compound; symmetry; system; functional; remark; surface energy per unit area [J m⁻²]
V6PdGa; Pm-3; (211) surface; r²SCAN; -; 2.38
orthorhombic YFeO3; -; (121) facet; r2SCAN+U; -; 1.34
MnFe2Sn3; Cmmm; (221) facet; r²SCAN; -; 1.07
ZnInAsTe; R3m; (01-15) facet; r2SCAN+rVV10; may be polar; 0.75
Fe14CoGe; Cmmm; (110) facet; r²SCAN; -; 2.40
Nb5Ge3; I4/mcm; (411) facet; r²SCAN; -; 2.15
CuV2Te4; Pm; (10-2) facet; r2SCAN+rVV10; -; 0.56
CuAl2-type Ta2Ni; -; (111) facet, ISPIN = 1; r²SCAN; -; 2.95
UTaC2; I41/amd; (001) surface; r2SCAN+rVV10; -; 1.88
Zr3GeSi; Cmmm; (100) facet; r²SCAN; -; 2.16
HfRhCu2; I4/mmm; (114) surface; r²SCAN; -; 2.15
Sc2Tc3Si4; P21/c; (21-1) facet; r²SCAN; -; 1.99
Ti5Nb2Mo5; C2/m; (51-1) facet; r²SCAN; -; 2.37
TiW2Re; Immm; (010) facet; r²SCAN; -; 3.30
RbLaS4; P4/nbm; (110) facet; r2SCAN+rVV10; may be polar; 0.96
Mg2RhSi2; C2/m; (10-1) facet; r²SCAN; -; 1.27
Li4Ag4In; I4/mmm; (211) facet; r²SCAN; -; 0.82
Sc2Pt3Si5; Cmc21; (010) facet; r²SCAN; -; 1.08
FeAl3; P42/mnm; (101) facet, ISPIN = 1; r2SCAN+rVV10; may be polar; 2.21
BaSrZrSnO6; P4/nmm; (100) facet; r2SCAN+rVV10; -; 1.55
SrLaInO4; Pnma; (100) facet; r²SCAN; -; 0.99
MnSn2Se4; R-3m; (0001) facet; r2SCAN+rVV10; -; 0.18
Ti6Ge5; Ibam; (011) facet; r2SCAN+rVV10; -; 1.94
Mg5Zn6; Cmmm; (010) facet; r²SCAN; -; 0.88
Cd2ZnSe3; Imm2; (100) facet; r2SCAN+rVV10; -; 0.48
β-Tl2TeO3; -; (001) facet; r2SCAN+rVV10; -; 0.22
ErVO4; I41/amd; (310) facet; r²SCAN; -; 0.83
La2OSeF2; R-3m; (10-17) facet; r²SCAN; -; 0.63
MgPdTe; F-43m; (310) facet; r²SCAN; -; 0.72
LaMgSi2; I41/amd; (110) surface; r²SCAN; -; 1.06
AgMgGaTe3; Cc; (010) facet; r2SCAN+rVV10; -; 0.39
CrTi7(CO3)16; P-1; (01-1) surface; r²SCAN; -; 0.79